Calculated properties

AgS3Sb (C2/m) by PBE+D3(BJ) (remark: doubtful: it relaxed to a cell whose proportions differ from the given one's by over 8%) => hole mass (harmonic mean over directions) 0.716 m_e
InLu2Pd2 (P4/mbm), (100) surface, t_film = 7.5 Å by LDA (VWN) (remark: doubtful: it includes the strain energy of another functional's geometry) => surface energy 1.61 J/m²
cesium calcium hydride (CsCaH3) (R-3m), Lu_Ca center, biaxially strained by -1% in the ordered crystal's own (111) plane, 1 out of 7 by DFT (LDA) => substitution energy 0.94 eV
Al3As2Sb (P3m1), V_Al⁰ center (site 3 of 6), simulation box of 48 atoms by PBE+D3(BJ) (remark: doubtful) => net spin moment of the cell 0.261 μB, largest spin moment on one atom 0.011 μB
MoN (P63/mmc) by WC => density of states within about 0.4 eV of the Fermi level 0.410 states/eV per atom
Al8CoCu4NiPt2 (Fmm2) by r2SCAN+rVV10 (remark: doubtful: it includes the strain energy of another functional's geometry) => energy of mixing from PtNiCu2Al4 and PtCoCu2Al4 in the Pmm2 structure 1.922 meV/atom
Si4TaTi (Amm2), (010) surface, t_film = 3.5 Å by BLYP (remark: doubtful: it includes the strain energy of another functional's geometry) => surface energy 1.38 J/m²
titanium orthosilicate (TiSiO4) (P321) by DFT-PBEsol => lattice constant a 5.323 Å, lattice constant c 9.283 Å, density 2.041 g/cm³, mean distance to the nearest neighbour 1.701 Å, mean distance from Ti to its 4 nearest neighbours 1.805 Å
nickel (Ni), (001) surface, t_film = 3.5 Å by DFT-PBEsol => work function 5.13 eV [experimental value: work function 5.22 eV ((001) face)]
AsPRu2 (Pmn21), (010) surface, t_film = 16.9 Å by WC => work function 4.57 eV
As4Hf5Mn (C2/m) by SevenNet-l3i5 (machine-learned potential) => energy of formation -0.84 eV per atom
Al3CuPt (P3m1), V_Pt⁰ center, 45-atom supercell at +2% (0001) epitaxial strain by DFT-PBE (remark: doubtful) => density of states within about 0.4 eV of the Fermi level 0.226 states/eV per atom
WAlN2 (P3m1) by MACE-MPA-0 (machine-learned potential) => volume 11.1 Å³ per atom
BiInSb2Te6 (Cm), sheet, 2 layers by PBE+D3(BJ) => mean distance to the nearest neighbour 3.002 Å, height between the outermost atoms 17.39 Å, mean spacing of the layers 9.988 Å
CGeSi2 (P-4m2), (100) surface, t_film = 15.6 Å by DFT-PBE => work function 4.30 eV
MgO2Sr (Pnma), (001) surface, t_film = 17.1 Å by RPBE (remark: doubtful: it includes the strain energy of another functional's geometry) => surface energy 0.92 J/m²